DFT results

r²SCAN run on BaGa9Ir2 in P6/mmm, neutral iridium vacancy, supercell size: 24 atoms, reference: pure elements finished: formation energy = 2.33 eV
HSE06 run on CaCo2N2 in I4/mcm finished: formation energy = 0.03 eV/atom
r²SCAN run on Ba2MgSbO6 in Fm-3m, P substituting for Sb, 1 in 4 finished: lattice constant a = 8.124 Å, mean distance from the doped site to its 6 nearest neighbours = 1.708 Å, change in volume per atom = -2.523 %
rev-vdW-DF2 run on La2MoSTe4 in Pm finished: density of states within about 0.4 eV of the Fermi level = 0.686 states/eV per atom